DFT results

Ni4O(PO4)2 in P21/c; r2SCAN+U shifted to the HSE06 gap; refractive index at 589 nm (along b) 1.83; refractive index at 589 nm (nearly perpendicular to the bc plane) 1.84; refractive index at 589 nm (at 4° from c) 1.85